Computed values

BiGaTeO6(11-20) surface (space group P312), 10.4-Å-thick slab by r2SCAN -> conduction band minimum below the vacuum level 4.7 eV
ordered Ba0.5Sr1.5Cu(110) surface (space group C2/m), 12.5-Å-thick slab by vdW-DF2 -> near-Fermi-level density of states (DOS, window half-width ≈ 0.2 eV) 0.853 states/eV per atom
Fr2LiAlF6 (space group P-3m1) by DD-r2SCANH -> calculated width of the largest electronic gap close to EF 11.76 eV, calculated E_gap (HOMO-LUMO) 11.76 eV
Tl2PtCl5Br(100) surface (space group I4mm), 13.8-Å-thick slab by BEEF-vdW -> calculated band-gap energy 1.7 eV
Ba2Sr2PBr5 (space group Immm) by r2SCAN -> me* 0.52 mₑ
InAt3 (space group C2/m), nanosheet, thickness 1 layer by LDA -> ionization energy 6.0 eV
RhPCl2 (space group P3m1), sheet, 3 layers by rVV10 (remark: doubtful) -> ionization energy 7.2 eV
SrRh2P2 (space group I4/mmm), arsenic-on-phosphorus substitution, substitution level 1/10 by r2SCAN+SOC -> near-Fermi-level density of states (DOS, window half-width ≈ 0.4 eV) 0.619 states/eV per atom
Nb2CoPt (space group P4/mmm), neutral cobalt vacancy, 32 atoms per supercell, pure elements as reference by TM (remark: doubtful: it includes the strain energy of another functional's geometry) -> formation enthalpy 2.5 eV
NaBiZr2O6 (space group R3), N substituting for O (4-fold site), 1 in 18 by HSE06 -> calculated width of the largest electronic gap close to EF 2.209 eV, calculated E_gap (HOMO-LUMO) 2.209 eV, net μ_spin per cell 1 μ_B, maximum atom-resolved spin moment 0.759 μ_B
ordered SrCu2Sn0.5Ge1.5 (space group P-4m2), neutral copper vacancy (site 2 of 3), 30-site supercell by PBEsol -> near-Fermi-level density of states (DOS, window half-width ≈ 0.4 eV) 0.438 states/eV per atom
Nb3N(100) surface (space group Pnma), 8.2-Å-thick slab by PBEsol -> workfunction 3.7 eV
VNi12Ga3 (space group P4/mmm), zinc-on-nickel substitution (site 2 of 5), dopant: Zn, 4.17% by r2SCAN -> near-Fermi-level density of states (DOS, window half-width ≈ 0.4 eV) 0.664 states/eV per atom, spin polarization near the Fermi level -18.42 %, net μ_spin per cell 1.726 μ_B, maximum atom-resolved spin moment 0.161 μ_B
Sr8Sb5S (space group I-4), neutral antimony vacancy (site 1 of 2), 28 atoms per supercell, pure elements as reference by PBEsol -> formation enthalpy 1.4 eV
VNi2Si3 (space group P-4m2), neutral antisite silicon on the vanadium sublattice, 24 atoms per supercell, pure elements as reference by PBEsol -> formation enthalpy -0.1 eV
TaNbVN3 (space group P3m1), carbon-on-nitrogen substitution (next to 3 Nb and 3 Ta), dopant: C, 8.33% by r2SCAN -> reflectivity at 589 nm 46.34 %, index of refraction n for 589 nm light 4.382, absorption index k at 589 nm 1.923, index of refraction n for 193 nm light 2.434, absorption index k at 193 nm 2.373
orthorhombic yttrium nickelate perovskite by LDA -> near-Fermi-level density of states (DOS, window half-width ≈ 0.4 eV) 0.392 states/eV per atom, spin polarization near the Fermi level -6.66 %, maximum atom-resolved spin moment 0.405 μ_B; vs experiment: YNiO3 (monoclinic perovskite, P21/c): ordered moment 0.7 μB (for Ni, Ni4+ site of charge-disproportionated structure)
MoMnGaC (space group P-3m1) by HSE06 -> net spin moment 0.7 Bohr magnetons per atom
SrCa2Cu3O6 (space group C2/m) by PBEsol -> calculated band-gap energy 0.0 eV
AgCd2GaS4(100) surface (space group I-42m), 11.5-Å-thick slab by PET-OMAD-S (machine-learned potential) -> surface energy σ 0.7 J/m2
Li2O (space group Fm-3m), Re substituting for Li, 2.5% Re by PBEsol+SOC (remark: doubtful: the moment doesn't fit the electron count, so bands are partly filled on this k-mesh) -> net μ_spin per cell 1.615 μ_B, maximum atom-resolved spin moment 1.229 μ_B, magnitude of the largest atomic orbital magnetic moment 0.059 μ_B
TiRh4Al3 (space group P4/mmm), neutral aluminum vacancy (site 2 of 3), 32 atoms per supercell, pure elements as reference by PET-OMat-S (machine-learned potential) -> formation enthalpy 2.5 eV
anti-NiAs-type niobium nitride, lead-on-niobium substitution, substitution level 1/18 by mBEEF (remark: doubtful: it includes the strain energy of another functional's geometry) -> substitution energy E_sub 6.5 eV
Mo2AlC(11-20) surface (space group R3m), 4.5-Å-thick slab by r2SCAN -> near-Fermi-level density of states (DOS, window half-width ≈ 0.2 eV) 0.650 states/eV per atom
Y2CF2, slab cut parallel to the (11-20) plane, ~7 Å thick, indexed on the ordered crystal's axes, outermost Y replaced by Lu by HSE06 -> conduction band minimum below the vacuum level 1.8 eV
MgPb4S2Se3 (space group R3m), (11-20) surface, 6.2 Å film by vdW-DF2 (remark: doubtful: the cells may differ in a second way, such as a distortion that only some of them made, so their differences needn't come from the stated change) -> ionization energy 4.8 eV
TiW2 (space group I4/mmm), (100) surface, 11.0 Å film by rev-vdW-DF2 (remark: doubtful: it includes the strain energy of another functional's geometry) -> surface energy σ 3.4 J/m2
Nb6C3N (space group R3), boron-on-carbon substitution (site 1 of 3), substitution level 1/12 by PET-MAD-S 1.6 (machine-learned potential) -> substitution energy E_sub 0.3 eV
AgCu2PSe4 (space group I-42m) by CAM-B3LYP -> calculated width of the largest electronic gap close to EF 3.827 eV, calculated E_gap (HOMO-LUMO) 3.827 eV
Zr4TiIn3 (space group I4/mmm), (100) surface, 8.7 Å film by PBEsol -> near-Fermi-level density of states (DOS, window half-width ≈ 0.2 eV) 1.100 states/eV per atom
In2GaAl2BAs6 (space group Cm) by HSE06 -> calculated band-gap energy 0.8 eV
Sc2VO5 (space group I-4) by r2SCAN+rVV10 -> maximum atom-resolved spin moment 1.006 μ_B